First-principles data

Q: What does DFT-r2SCAN give for Vac(O) (q = 0) in V4Cu3YO12 (space group Im-3, #204)?
A: The change of the net moment by a vacancy is 2 μB.

Task: estimate the DFT-HSE06 result for MnMg4Te5 (space group I-4, #82).
Answer: calculated band gap 3.00 eV